Computed values

| Compound | Symmetry | System | Functional | Result |
|---|---|---|---|---|
| AlB2-type CrB2 | P6/mmm, no. 191 | Sn dopant on a Cr site (Sn_Cr), 1 in 8 | r2SCAN | lattice constant a 2.998 Å; unit cell dimension c 3.199 Å; mean distance between the dopant and its 12 nearest neighbours 2.436 Å; lattice volume change on a per-atom basis 6.039 % |
| In2ZnPt9 | P4/mmm, no. 123 | - | PBEsol | lattice constant a 3.962 Å; unit cell dimension c 11.82 Å |